We ran r²SCAN on Ir$_{2}$Au$_{4}$Be$_{2}$Al [I4/mmm] and found that its formation energy from the elements is -0.44 eV atom⁻¹.
We ran r²SCAN on Ac$_{4}$AsSe$_{3}$ [Pm$\bar{3}$m] and found that its formation energy from the elements is -2.09 eV atom⁻¹.
Experimentally, CuTe (Pmmn) has a formation enthalpy of -6 kcal/mol (298 K). We ran r²SCAN+rVV10 on copper(II) telluride [P4/nmm] and found that its formation energy from the elements is -0.07 eV atom⁻¹.
We ran r²SCAN+rVV10 on Ta$_{3}$WS$_{8}$ [Cm] and found that its formation energy from the elements is -1.14 eV atom⁻¹.
When Gd2IrO6 [P321] is calculated with r²SCAN, the formation energy from the elements is -2.42 eV atom⁻¹.
We ran r²SCAN+rVV10 on ordered Ge$_{0.75}$Si$_{0.25}$Te [Pmn2$_{1}$] and found that its formation energy from the elements is 0.04 eV atom⁻¹.
When MgTa$_{2}$F$_{12}$·2H$_{2}$O [P$\bar{1}$] (no spin) is calculated with r²SCAN+rVV10, the formation energy from the elements is -2.88 eV atom⁻¹.
We ran r²SCAN+rVV10 on Be$_{4}$Ga$_{4}$SbAs$_{3}$Te$_{4}$ [P222$_{1}$] and found that its formation energy from the elements is -0.39 eV atom⁻¹.
We ran r²SCAN on In$_{3}$GaGe$_{10}$N$_{16}$ [P1] and found that its formation energy from the elements is -0.05 eV atom⁻¹.
We ran r²SCAN on Mn$_{10}$Zn$_{2}$C$_{5}$ [C2/m] and found that its formation energy from the elements is -0.05 eV atom⁻¹.
In the lab, La2O3 (P-3m1) shows a formation enthalpy of -1794.1 kJ/mol (298 K). When lanthanum(III) oxide [P2$_{1}$/m] is calculated with r²SCAN, the formation energy from the elements is -3.59 eV atom⁻¹.
We ran r²SCAN on NdRu2P2 [I4/mmm, tetragonal] and found that its formation energy from the elements is -1.12 eV atom⁻¹.
When TiCoNi$_{13}$Zn$_{8}$GaAl$_{6}$ [Amm2] is calculated with r²SCAN, the formation energy from the elements is -0.42 eV atom⁻¹.
When MgPtV$_{2}$O$_{8}$ [C2/m] is calculated with r²SCAN+U, the formation energy from the elements is -2.08 eV atom⁻¹.
When CsGaAl$_{2}$As$_{2}$Te$_{2}$ [R3m] is calculated with HSE06+D3, the formation energy from the elements is -0.44 eV atom⁻¹.
When LiAlC [P63mc] (no spin) is calculated with r²SCAN, the formation energy from the elements is -0.06 eV atom⁻¹.
When La$_{6}$Sn$_{6}$V$_{5}$S$_{22}$ [P$\bar{1}$] is calculated with r²SCAN+D4, the formation energy from the elements is -1.53 eV atom⁻¹.
When Li6ZnGeSi2Te2Se8 [P21, monoclinic] is calculated with r²SCAN+rVV10, the formation energy from the elements is -0.89 eV atom⁻¹.
We ran r²SCAN on Cs3Ti8O16 [C2/m] and found that its formation energy from the elements is -3.09 eV atom⁻¹.
When Sc$_{3}$VO [P4/mmm] is calculated with r²SCAN, the formation energy from the elements is -1.22 eV atom⁻¹.
We ran r²SCAN on BaLa$_{3}$Ga$_{4}$ [Pmmn] and found that its formation energy from the elements is -0.62 eV atom⁻¹.
When Nb$_{2}$FeAl$_{3}$ [P6$_{3}$/mmc] is calculated with r²SCAN, the formation energy from the elements is -0.41 eV atom⁻¹.
We ran r²SCAN on NbMo$_{3}$B$_{4}$ [Cm] and found that its formation energy from the elements is -0.60 eV atom⁻¹.
When Na2Nb3O6 [P63/mcm] is calculated with r²SCAN, the formation energy from the elements is -2.55 eV atom⁻¹.